Calculated properties

| Crystal | System | Method | Remark | Shortest Ni-Ni bond distance [Å] | Maximum Ni–Ni bond length [Å] | Ni–O bond length to the adsorbate [Å] |
|---|---|---|---|---|---|---|
| Ni(111) (clean surface) | surface Ni atom (bonded to 9 Ni, and to O of the adsorbate; 0.1 Å above the adsorbate-free surface's top heavy atom; one of 2 alike) beside the adsorbed product of the step MoO2Cl2 → MoO2Cl* + Cl*, coverage 1.20 per nm² | r²SCAN+rVV10 | the product may have lower forms | 2.41 | 2.57 | 1.98 |